Calculated properties

Q: What does PET-MAD-S 1.6 (machine-learned potential) give for Sr2OPo in P4/nmm?
A: The frequency of the lowest Γ-point optical mode (negative values denote imaginary frequencies) is 38.60 1/cm.

Q: What does r2SCAN meta-GGA give for C5Si2Sn in Amm2, no. 38?
A: The ρ_calc is 3.778 g/cm³, the nearest-neighbor distance averaged over all atoms is 1.644 Å, the unit-cell parameter a is 2.839 Å, the b lattice parameter is 7.708 Å, the lattice constant c is 9.436 Å and the average nearest-neighbor distance at the 4-coordinate C site is 1.925 Å.

Task: estimate the SevenNet-l3i5 (machine-learned potential) result for Ag3Pd3Sn2 in P-6m2, no. 187.
Answer: frequency of the lowest Γ-point optical mode (negative values denote imaginary frequencies) 33.71 1/cm

Q: What does DFT (PBEsol) give for Ga3AsBi2 in I-4m2 (remark: without LO-TO splitting)?
A: The ω_max(Γ) is 221 1/cm.

Q: What does vdW-DF3-opt2 give for MoTi2Zn in P4/mmm, no. 123?
A: The DOS within ~0.2 eV of EF is 0.957 states/eV per atom and the Fermi-surface average of vF is 3.222 10⁵ m/s.

Task: estimate the DFT (PBEsol) result for ReCu4In in F-43m.
Answer: ρ_calc 11.72 g/cm³, nearest-neighbor distance averaged over all atoms 2.536 Å, unit-cell parameter a 6.802 Å and average nearest-neighbor distance at the 16-coordinate Re site 2.850 Å

Task: estimate the PET-MAD-S 1.6 (machine-learned potential) result for Ti2TaMoNb2C6 in C2 (-0.5% biaxial strain in the (001) plane).
Answer: ΔE vs. the undeformed cell 0.690 meV per atom and mean in-plane stress σ∥ (positive = tensile) -2.163 GPa

Q: What does PET-OMAD-S (machine-learned potential) give for Au4HfZn3 in P4/mmm, no. 123?
A: The frequency of the lowest Γ-point optical mode (negative values denote imaginary frequencies) is 23.04 1/cm.

Task: estimate the PET-OMat-S (machine-learned potential) result for In2Al3P4Sb in R3m (+1% biaxial strain in the (11-20) plane).
Answer: frequency of the lowest Γ-point optical mode (negative values denote imaginary frequencies) 40.63 1/cm

Task: estimate the PBEsol+SOC result for AgSn2 in I4/mcm, no. 140.
Answer: DOS within ~0.2 eV of EF 0.406 states/eV per atom

Q: What does r2SCAN meta-GGA give for AuCa2P2Pt in P-6m2, no. 187 (+4.5% equibiaxial strain in (001))?
A: The unit-cell parameter a is 4.083 Å, the lattice constant c is 8.658 Å, the ρ_calc is 6.849 g/cm³, the nearest-neighbor distance averaged over all atoms is 2.610 Å, the distance from platinum to the closest atom in its first coordination shell is 2.366 Å and the longest center-to-vertex distance in the Pt coordination polyhedron is 2.422 Å.

Q: What does r2SCAN meta-GGA give for Pd2AgGa in P4/mmm?
A: The product of resistivity and electron mean free path in the ab plane is 12.25 10⁻¹⁶ Ω m² and the ρλ product along [001] is 9.524 10⁻¹⁶ Ω m².